r2SCAN+rVV10 run on otherwise H-capped GaN(0001) (in-plane strain ε = −3.0%), reaction NH2* + H* → NH3(g) (recombinative desorption) at two neighbouring top atoms (Ga-NH2 and Ga-H), 3/4 ML H, 0.99 nm² supercell (remark: the surface rearranged as it relaxed) finished: N-H distance at the transition state (a bond that the reaction forms) = 1.40 Å, Ga-H distance at the transition state (a bond that the reaction breaks) = 1.83 Å, Ga-N distance at the transition state (a bond that the reaction breaks) = 1.94 Å, lower bound on the transition state's imaginary frequency = 1218 cm-1
PBE0-D3(BJ) run on gaseous PH2 finished: dipole moment = 0.58 D, HOMO energy = -7.24 eV, calculated HOMO-LUMO gap = 4.13 eV, zero-point energy = 35.3 kJ/mol, standard entropy at 298 K = 213 J/(mol K), harmonic wavenumber of the strongest infrared band = 2398 cm-1
B2GP-PLYP-D3(BJ)//ωB97X-D3(BJ) run on gaseous Mo(EtCp)(CO)(NO), name: carbonyl(ethylcyclopentadienyl)(nitrosyl)molybdenum finished: electronic energy of the triplet relative to the singlet = 1.16 eV
LC-ωPBE-D3(BJ)/SMD//B3LYP-D4 run on Si-Ge bond breaking by F⁻(aq) in SiGe modeled as a Si(OH)3-GeH3 cluster, microsolvated by 3 extra waters, 1 mol/L etchant, associative route (remark: this method missed its lab check; the change with temperature is unreliable; ωB97M-V's barriers for Ge and SiGe are far above those from measured etch rates) finished: log10 of the Eyring rate per bond in s⁻¹ (80 °C, 1 mol/L of etchant) = 3.1
rev-vdW-DF2 run on solid Hf2(hmds)2(NMe2)4Cl2, 2 formula units per primitive cell of the C2/c molecular crystal finished: mean Hf-Cl bond length = 2.655 Å, mean Hf-N bond length = 2.039 Å, shortest intermolecular C-H contact = 2.79 Å, shortest intermolecular H-H contact = 2.23 Å, shortest intermolecular C-C contact = 3.67 Å
r2SCAN with semicore states run on a-InGaO (In:Ga = 1:5), Ga atom (bonded to 5 O at 1.87 to 1.97 Å), defect-free, melt-quenched sample 1 (remark: such values missed their lab check; a learned potential made the glass) finished: quadrupole coupling C_Q of ⁷¹Ga = 11.6 MHz
HSE06 (partly with r2SCAN force constants) + T-matrix and Boltzmann transport run on cubic diamond (C), Cl(i) center, net charge +1 per defect, number density 1 x 10^20/cm^3, scattering by free charge carriers excluded (remark: the same calculation in r2SCAN missed its lab check on dopants that give free carriers; from a small supercell, whose images affect the defect strongly) finished: mean phonon-defect scattering rate from the force-constant change alone (4 THz) = 0.55 ns⁻¹, mean phonon-defect scattering rate from the force-constant change alone (6 THz) = 3.6 ns⁻¹, mean phonon-defect scattering rate from the force-constant change alone (8 THz) = 18 ns⁻¹, mean phonon-defect scattering rate from the force-constant change alone (12 THz) = 150 ns⁻¹, mean phonon-defect scattering rate from the force-constant change alone (16 THz) = 120 ns⁻¹, mean phonon-defect scattering rate from the force-constant change alone (24 THz) = 160 ns⁻¹
r2SCAN+rVV10 run on Ag adatom on freestanding 1H-MoS2 (monolayer) with a triple S-column vacancy around one ring, adsorption site, 75-atom periodic sheet finished: highest filled level relative to the vacuum (on the atom's side) = -5.56 eV, lowest empty level relative to the vacuum (on the atom's side) = -5.16 eV
rev-vdW-DF2 run on the sublimation 1/4 Nb4F20(s) → NbF5(g), molecular crystal, space group C2/m, 1 formula unit per primitive cell (remark: this method missed its lab check on differences between like compounds; probably too high, as the crystal has no thermal expansion or disorder) finished: sublimation entropy at 298 K and 1 bar = 183 J/(mol K)
r2SCAN-D4//ωB97X-D3(BJ) run on gas-phase dissociation MoO2(acac)2 → MoO(acac)2 + O, acac: acetylacetonato (remark: not checked against measurements) finished: bond dissociation energy at 0 K = 5.97 eV
CCSD(T)-corrected RPA+rSE//r2SCAN+rVV10 run on ZrCl4/α-cristobalite SiO2(101), single-silanol density 4.9 nm⁻², molecular adsorbate, areal density 0.61 nm⁻² (remark: not checked against measurements) finished: adsorption energy (negative if bound) = -1.01 eV
HSE06-D3(BJ)//r2SCAN+rVV10 run on a-HfO2 (6.7 OH/nm²), reaction O-H* + Hf(NMe2)4 → O-Hf(NMe2)3* + HNMe2 (Hf(NMe2)4 = tetrakis(dimethylamido)hafnium) at a full inhibitor layer of (diethylamino)trimethylsilane (bound by SiMe3(NEt2) + H* → SiC3H9* + C4H11N; 2.5 per nm²), less one molecule per cell,, cell footprint 1.19 nm² (remark: not checked against measurements; one patch of a glass that a learned potential made) finished: reaction energy (from the separated reactants to the adsorbed products) = -1.59 eV